shorted VN/BaTiO3/VN ferroelectric capacitor (tetragonal P4mm film, all layers (001)-oriented), 16 cation planes thick, ending in TiO2 below and BaO above, rock-salt VN strained to fit the film, abrupt single-domain model, polarized away from the top interface | PBEsol with a finer k-mesh on r²SCAN+rVV10 geometries (remark: the same calculation in HSE06 missed its lab check; carriers spilled into the film in r2SCAN+rVV10, so barriers and fields reflect a pinned band edge, not the interface) | electron barrier height for polarization directed away from the interface: -0.41 eV | n-type Schottky barrier with polarisation pointing towards the interface: -0.04 eV | hole SBH at the interface on the tail side of the polarization vector: 2.24 eV | p-type SBH (polarization into the interface): 1.87 eV
a shorted capacitor of wurtzite ZnO (0001) between Mo-ended MoN(0001) electrodes, 8 cation planes thick, NiAs-type MoN strained to fit the film, single domain | PBEsol on r²SCAN+rVV10 geometries (remark: the same calculation in HSE06 missed its lab check; an interface reacted; a band edge is near the Fermi level in r2SCAN+rVV10, so carriers may spill into the film) | electron barrier height for polarization directed away from the interface: -0.90 eV | n-type Schottky barrier with polarisation pointing towards the interface: -1.16 eV | hole SBH at the interface on the tail side of the polarization vector: 1.61 eV | p-type SBH (polarization into the interface): 1.86 eV